Task: estimate the r2SCAN+rVV10 result for ZrSiO₄(110) with a cubic SrZrO₃(100) overlayer.
Answer: W_sep 1.50 J m⁻², minimum interfacial distance 2.08 Å and interface dipole -1.79 eV

Q: What does r2SCAN+rVV10 give for PrPt₂(111) with an In(110) overlayer, coincidence cell 4?
A: The W_sep is 2.55 J m⁻², the minimum interfacial distance is 2.69 Å and the contact potential across the interface is 0.175 eV.

Q: What does r2SCAN+rVV10 give for Y₂GeO₅(110) with a Cu(100) overlayer (remark: this method failed a lab check: work of separation)?
A: The W_sep is 1.28 J m⁻².

Task: estimate the r2SCAN+rVV10 result for AgAlS₂(101) with a Bi₂O₂Se(103) overlayer.
Answer: W_sep 0.930 J m⁻², minimum interfacial distance 1.75 Å and interface dipole -1.81 eV

Q: What does r2SCAN+rVV10 give for Cu₂S(100) with a PtSb(101̄0) overlayer (remark: this method failed a lab check: work of separation)?
A: The W_sep is 0.762 J m⁻².

Q: What does r2SCAN+rVV10 give for P63/mcm Y5Ge3(10-10) on P-62m TaN(10-10)?
A: The W_sep is 3.78 J m⁻², the minimum interfacial distance is 2.22 Å and the contact potential across the interface is -0.754 eV.

Q: What does r2SCAN+rVV10 give for WSe₂(0001) with an YBO₃(100) overlayer?
A: The W_sep is 0.444 J m⁻², the minimum interfacial distance is 2.93 Å and the interface dipole is 0.146 eV.

Q: What does r2SCAN+rVV10 give for Bi₂Te₃(0001) with a SiSe₂(100) overlayer?
A: The W_sep is 0.141 J m⁻², the minimum interfacial distance is 3.74 Å and the interface dipole is -0.0569 eV.

Q: What does r2SCAN+rVV10 give for Cu₂WS₄(001) with a Sr₂TiO₄(001) overlayer?
A: The W_sep is 0.327 J m⁻², the minimum interfacial distance is 3.24 Å and the interface dipole is -0.191 eV.

Q: What does r2SCAN+rVV10 give for Ca₂Al₂O₅(010) with a ScTaO₄(010) overlayer?
A: The W_sep is 2.04 J m⁻², the minimum interfacial distance is 1.84 Å and the interface dipole is 0.568 eV.

Q: What does r2SCAN+rVV10 give for Fd-3m NdPt2(111) on P21/c La2SiO5(010) (remark: this method failed a lab check: work of separation)?
A: The W_sep is 1.68 J m⁻².

Task: estimate the r2SCAN+rVV10 result for AlSb(110) with a MgTi₂O₅(001) overlayer.
Answer: W_sep 0.716 J m⁻², minimum interfacial distance 1.76 Å and interface dipole -0.932 eV

Task: estimate the r2SCAN+rVV10 result for Fm-3m LaSb(100) on I-4 BPO4(100) (remark: this method failed a lab check: work of separation).
Answer: W_sep 0.255 J m⁻²

Q: What does r2SCAN+rVV10 give for CaO₂(001) with a ZrN(100) overlayer, coincidence cell 2 (remark: this method failed a lab check: work of separation)?
A: The W_sep is 4.63 J m⁻².

Q: What does r2SCAN+rVV10 give for Fm-3m ErSb(100) on I-42d CuGaTe2(110) (remark: this method failed a lab check: work of separation)?
A: The W_sep is 0.518 J m⁻².

Q: What does r2SCAN+rVV10 give for Ta₂O₅(100) with a ScPO₄(110) overlayer?
A: The W_sep is 0.666 J m⁻², the minimum interfacial distance is 2.15 Å and the interface dipole is 0.276 eV.